DFT results

SeTeW (P-6m2, no. 187) (+1.5% biaxial strain in the (0001) plane) was studied in PBE+D3(BJ) (remark: doubtful), where its hole conductivity effective mass (directional harmonic mean) equals 0.574 m_0.
Within GLLB-SC, AlNbO4 (P-4m2) (at 5 GPa) is found to have a hole conductivity effective mass (directional harmonic mean) of 1.099 m_0.
In6P5As (C222) was studied in LDA, where its hole conductivity effective mass (directional harmonic mean) equals 0.073 m_0.
AgGaSSe (C2) (C2 order) was studied in r2SCAN, where its hole conductivity effective mass (directional harmonic mean) equals 0.353 m_0.